Calculated properties

r2SCANh run on UW4Te11O48 (P-1) finished: net magnetic moment μ = 0.00 μB/atom
r2SCAN meta-GGA run on Ca2Cu9Ti8Ru4O36 (Immm) (remark: the magnetic order is undecided) finished: highest magnetic moment on any atom = 1.15 μ_B, volume magnetization μ_0M = 0.14 T, absolute spin polarisation at the Fermi level = 100 %
r2SCAN meta-GGA run on LaYCuPO2 (P63mc) finished: atomic volume = 16.6 Å3/atom
r2SCAN+D4 run on 1T-moly disulfide(10-12) slab (P-3m1) (remark: perhaps lowered by a distortion) finished: γ_surf = 0.25 J/m²
r2SCAN meta-GGA run on Sc2AsS (P63/mmc), (10-10) surface finished: r2SCAN molecular adsorption energy of NH3 = -1.06 eV
r2SCAN meta-GGA run on EuUO4 (Cmmm) finished: calculated density = 8.07 g/cm3, energy relative to competing phases = 112 meV per atom, cohesive energy = 6.62 eV atom⁻¹
r2SCANh run on Sr24MnNbW6N32 (Cm), no spin finished: calculated density = 5.14 g/cm3
r2SCAN meta-GGA run on LaBiO4 (P21) finished: shear modulus = 49 GPa, elastic modulus (E) = 130 GPa
HSE06 hybrid DFT run on Li6TaSb17O48 (C2/m) finished: formation energy per atom = -1.54 eV atom⁻¹
HSEsol run on Cd9Zn2InPTe11 (P3m1) finished: atomic volume = 32.1 Å3/atom
r2SCAN meta-GGA run on Mg14Cd7Zn14GeSe34(001) slab (Cm) finished: γ_surf = 0.60 J/m²
r2SCAN+rVV10 run on chalcopyrite CuGaTe2 (I-42d) finished: calculated density = 5.99 g/cm3, cohesive energy = 3.36 eV atom⁻¹ [experiment: density 5.99 g/cm³ (chalcopyrite), cohesive energy 3.239 eV per atom (heat of atomization)]
r2SCAN+rVV10 run on Nb3Ir4Al2Sb3 (P-43m) finished: calculated density = 10.63 g/cm3, energy relative to competing phases = 16 meV per atom, cohesive energy = 6.23 eV atom⁻¹
r2SCAN+rVV10 run on Ca2LaRu2O7 (Cmc21) finished: calculated density = 5.91 g/cm3, energy relative to competing phases = 38 meV per atom, cohesive energy = 5.94 eV atom⁻¹, Fermi-level density of states = 0.12 per eV per atom
r2SCAN meta-GGA run on ScNiAs (F-43m) finished: atomic volume = 16.2 Å3/atom
r2SCAN meta-GGA run on TaVO3(01-12) slab (R3c) finished: γ_surf = 1.46 J/m²
r2SCAN meta-GGA run on AlCr4Te4 (I4/m) finished: formation energy per atom = -0.23 eV atom⁻¹
r2SCAN meta-GGA run on K2BaAl3Si3 (P63/mcm) finished: net magnetic moment μ = 0.00 μB/atom
DFT (PBEsol) run on Zr4Al2N (Pmma) finished: net magnetic moment μ = 0.00 μB/atom
DFT (PBEsol) run on Cs3VTe4 (Pnma) finished: net magnetic moment μ = 0.00 μB/atom
r2SCAN meta-GGA run on Cu5Re2O10 (P-1) finished: net magnetic moment μ = 0.06 μB/atom
r2SCAN meta-GGA run on SrAgTe2 (P4/nmm) finished: theoretical bandgap = 0.00 eV
DD-r2SCANH with spin-orbit coupling run on Y2O2(SO4) (C2/c) finished: DD-r²SCANH direct–fundamental gap difference E_g,dir − E_g = 0.06 eV
HSE06+D3 run on BiCuF8 (P-1) finished: formation energy per atom = -1.57 eV atom⁻¹